[GGA-PBEsol] orthorhombic YFeO3 (Pnma): formation energy = -2.49 eV/atom
[r2SCAN+rVV10] orthorhombic Zn₂In₂Al₇P₉ (Imm2): formation energy = -0.51 eV/atom
[r²SCAN] cubic Y₂PdPb₆ (Fm3̄m): formation energy = -0.20 eV/atom
[r²SCAN] triclinic Ba₈Ta₁₅TcO₄₇F (P1): formation energy = -3.21 eV/atom
[r2SCAN+rVV10] Ca6N2Te3 (R-3c): formation energy = -1.58 eV/atom
[r²SCAN] orthorhombic Sc₂SiO₅ (scandium oxyorthosilicate) (Pnnm): formation energy = -3.52 eV/atom
[GGA-PBEsol] monoclinic SrLa₁₆Au₂₄Al₇ (Cm): formation energy = -0.75 eV/atom
[r²SCAN] tetragonal CaZn₂Sc₁₁S₁₀ (P4/nmm): formation energy = -1.80 eV/atom
[r2SCAN+U] NiV2O6 (C2/m): formation energy = -2.09 eV/atom
[HSEsol] monoclinic (NH₄)₃MgZn₄Ga₂F₁₅ (C2): formation energy = -1.75 eV/atom
[r2SCAN+rVV10] rhombohedral Li₂CaHf₂N₄ (R3̄m): formation energy = -1.63 eV/atom
[r2SCAN+rVV10] trigonal Ca₂YAgAsBr₅ (P3̄m1): formation energy = -1.88 eV/atom